Calculated properties

diamond-cubic Ge [Fd-3m], N on Ge's site next to Sb on Ge's site, at the measured lattice, charge 0, atom: Ge with 1 N at 1.94 Å and 3 Ge at 2.44 to 2.53 Å, 1.9 Å from the defect; DFT (r2SCAN); ground-state q_Bader(Ge): 0.50 e; defect-induced change in the Bader charge on germanium: 0.50 e